[PBE0-D3(BJ)/SMD//B3LYP-D4] the aqueous cleavage of the Zr-O bond of Zr(OH)3-OZr(OH)3 (a cluster model of ZrO2) by OH⁻, 3 further explicit waters, etchant at 1 mol/L, hydrolysis (remark: this method missed its lab check; includes the metal's uptake of water; the metal may hold too few waters; forms with a further bridge, which can be much lower, were left out): Gibbs energy of the reactant complex relative to the separated reactants (25 °C) = -67.5 kJ/mol, Gibbs energy of the transition state relative to the separated reactants (Zr-O breaks, 25 °C) = -27.4 kJ/mol, Gibbs energy of the product complex relative to the separated reactants (25 °C) = -49.8 kJ/mol
[PBE0-D3(BJ)/SMD//B3LYP-D4] water-induced Si–Ge bond scission in aqueous SiH2(OH)-Ge(GeH3)3 (a molecular model of SiGe), 3 additional explicit water molecules, pure water, direct pathway without an adduct (remark: this method missed its lab check; ωB97M-V's barriers for Ge and SiGe are far above those from measured etch rates): Gibbs energy barrier at 25 °C (largest rise from the reactants or any minimum reached first) = 65.9 kJ/mol, log10 of the Eyring rate per bond in s⁻¹ (25 °C, in pure water) = 1.3
[HSE06 ΔSCF on r²SCAN+rVV10 geometries] clean GaN(10-10), Cl atom (in Cl2MoO2; bonded to Mo) of reacted MoO2Cl2 (split into ClMoO2 (on Ga and N) and Cl (on Ga)), at a coverage of 1.01/nm² (remark: its lab check passed, but had no case like this; other products may be lower; less sure, as electrons probably drifted into a level that the hole pulls down): core-level Cl 2p3/2 binding energy (from the vacuum level of the adsorbate-free surface, calibrated to one measured line) = 204.19 eV
[r²SCAN+rVV10//rev-vdW-DF2] cyclo[CH2CH2CH2CHCH](ads) → cyclo[CH2CH2CHCHCH](ads) + H(ads) over Si-terminated TaSi2 (10-12) (remark: not checked against measurements): reaction energy (each species adsorbed separately) = -0.08 eV
[a collision-limit estimate on r²SCAN-D4//PBE0-D3(BJ)] gas-phase reaction V(iPr)Cl3 → VCl3 + iPr (remark: not checked against measurements): log10 of an upper bound on the high-pressure rate constant in s⁻¹ (200 °C) = 0.6, log10 of an upper bound on the high-pressure rate constant in s⁻¹ (300 °C) = 3.8, log10 of an upper bound on the high-pressure rate constant in s⁻¹ (400 °C) = 6.1
[transition-state theory on r²SCAN+rVV10 (no better than guessing on published processes)] TiN(111) with a full O layer on the sites of the next N layer and one third of the O terminated by H, versus amorphous SiO2 (4.1 OH/nm²), initial uptake of MoOF4 with no inhibitor, under 10 Pa of precursor (remark: this method missed its lab check on sticking probabilities; first steps on ideal surfaces, not a film's selectivity; one patch of a glass that a learned potential made; the slab has a lower form; this approach missed its lab check on selectivity): log10 of the uptake rate on oxidised TiN over that on SiO2 (250 °C) = 0.0, log10 of the uptake rate on oxidised TiN over that on SiO2 (400 °C) = 0.5, log10 of the uptake rate on oxidised TiN over that on SiO2 (550 °C) = 1.1
[rev-vdW-DF2] the reaction Mo(HF)NF* → MoNF* + HF* on Mo/N-terminated β-Mo2N(001) (remark: this method missed its lab check; no saddle, as the path falls straight to the products): energy of the proposed path's top above the adsorbed reactant = 0.03 eV
[optB88-vdW//rev-vdW-DF2] CH3NCH2(ads) → CH2NCH2(ads) + H(ads) on the Ir(111) surface (remark: the same calculation in rev-vdW-DF2 missed its lab check): activation barrier from the adsorbed reactant = 0.88 eV, energy of the transition state relative to the gas-phase reactant = -1.02 eV